[PBE] stishovite (SiO2) (P42/mnm), (001) surface, 4.0-Å-thick slab: ionization energy = 7.01 eV; vs experiment: SiO2 (amorphous): ionisation energy = 9.4 eV
[HSE06] GeCrTe3 (R-3), nanosheet, number of layers: 1: ionization energy = 5.16 eV